Computed values

silicon carbide (F-43m, cubic), C-site S impurity at the Lomer edge dislocation with Si core, Burgers vector 1/2⟨110⟩, line along ⟨110⟩, glide plane (001), core structure: 5/7 ring, one defect per 12.3 Å of line by r2SCAN meta-GGA (remark: not checked against measurements; the crystal between the cell's cores is strongly sheared) => Fermi level above the bulk VBM at which the defect at the core changes between charge states +2 and +1 1.43 eV